## Mg2RhZr(100) slab in I4/mmm, 6.4 Å thick
HISS results
remark: doubtful: it includes the strain energy of another functional's geometry
surface energy: 1.4 J m-2

## CaCu2Si(10-10) slab in R-3m, 5.9 Å thick
LDA results
remark: doubtful: it includes the strain energy of another functional's geometry
surface energy: 1.6 J m-2

## Al4Co5Ta(110) slab in P4/mmm, 7.9 Å thick
r2SCAN results
surface energy: 2.6 J m-2

## Sc2InN3 in Pmmn, (010) surface, 9.1 Å film
r2SCAN results
surface energy: 1.2 J m-2

## Co4Ni3(110) slab in Immm, 10.0 Å thick
PBEsol results
surface energy: 2.4 J m-2

## CoNi5(001) slab in P2/m, 6.0 Å thick
EAM (force field) results
surface energy: 2.2 J m-2

## In5ScZr4(101) slab in P4/mmm, 9.3 Å thick
r2SCAN+D3(BJ) results
surface energy: 1.8 J m-2

## Mg2Ru2Sn(100) slab in P4/mbm, 6.6 Å thick
HSE06 results
remark: doubtful: it includes the strain energy of another functional's geometry
surface energy: 1.5 J m-2

## Au6Ba2GaZn(11-20) slab in R-3m, 10.3 Å thick
PET-MAD-S 1.6 (machine-learned potential) results
surface energy: 0.7 J m-2

## Cd2S3Se2Zn3(100) slab in Imm2, 7.9 Å thick
HSE06 results
surface energy: 0.4 J m-2

## CaNbO3(11-20) slab in R3c, 5.6 Å thick
HSE06 results
remark: doubtful: it includes the strain energy of another functional's geometry
surface energy: 1.1 J m-2

## Ga2IrLa5(100) slab in Pbam, 19.8 Å thick
rev-vdW-DF2 results
remark: doubtful: it includes the strain energy of another functional's geometry
surface energy: 0.9 J m-2

## O4TaV(010) slab in P2_1/c, 9.4 Å thick
HSE06 results
surface energy: 1.2 J m-2

## BaGe2IrRu(100) slab in I-4m2, 8.5 Å thick
vdW-DF2 results
remark: doubtful: it includes the strain energy of another functional's geometry
surface energy: 1.1 J m-2

## Ag4AuIn(100) slab in C2/m, 17.3 Å thick
r2SCAN+SOC results
remark: doubtful: it includes the strain energy of another functional's geometry
surface energy: 0.9 J m-2

## TiTaMo3 in Fmm2, (010) surface, 9.1 Å film
r2SCAN+SOC results
remark: doubtful: it includes the strain energy of another functional's geometry
surface energy: 2.6 J m-2

## Ge2Ru3Sc3Si(10-10) slab in P-62m, 17.9 Å thick
SevenNet-0 (machine-learned potential) results
surface energy: 1.6 J m-2

## Hf2Ru in P4/mmm, (110) surface, 6.8 Å film
PBEsol results
surface energy: 2.1 J m-2

## Ag2GeK2Se4(010) slab in Fddd, 10.2 Å thick
LDA results
remark: doubtful: it includes the strain energy of another functional's geometry
surface energy: 0.3 J m-2

## Ag5BrF4(100) slab in I4/m, 7.8 Å thick
PET-MAD-S 1.6 (machine-learned potential) results
remark: doubtful: the cells may differ in a second way, such as a distortion that only some of them made, so their differences needn't come from the stated change
surface energy: 0.4 J m-2

## KCaBiI6 in P312, (11-20) surface, 7.9 Å film
HSE06 results
surface energy: 0.1 J m-2

## AlCrHfRu(110) slab in F-43m, 6.6 Å thick
r2SCAN results
surface energy: 2.4 J m-2

## MoZr5(101) slab in P4/mmm, 9.5 Å thick
PBEsol results
surface energy: 2.0 J m-2

## InNOZn(100) slab in Pca2_1, 5.9 Å thick
HSE06 results
surface energy: 1.0 J m-2